Computed values

Ni6Si2B(11-21) surface in P-62m by r²SCAN (remark: on the NiB side of (11−21), with the saddle 0.64 eV below the gas) -> r2SCAN E_act for surface dissociation of H2 (gas-phase initial state) 0.00 eV
FeAlB(010) surface in Cmcm by r²SCAN (remark: on (010), nearest to Al) -> r2SCAN E_act for surface dissociation of H2 (gas-phase initial state) 0.50 eV, ETS(H2 dissociation, r²SCAN) 0.50 eV, r²SCAN co-adsorption energy of adjacent H2 fragments -0.79 eV
TiSiAs(001) surface in P4/nmm by r²SCAN (remark: on (001), nearest to As) -> r2SCAN E_act for surface dissociation of H2 (gas-phase initial state) 0.89 eV, ETS(H2 dissociation, r²SCAN) 0.89 eV, r²SCAN co-adsorption energy of adjacent H2 fragments -0.45 eV
Ni9Zn2B8(001) surface in C2/m by r²SCAN (remark: on (001), nearest to Zn) -> r2SCAN E_act for surface dissociation of H2 (gas-phase initial state) 0.94 eV, ETS(H2 dissociation, r²SCAN) 0.94 eV, r²SCAN co-adsorption energy of adjacent H2 fragments 0.02 eV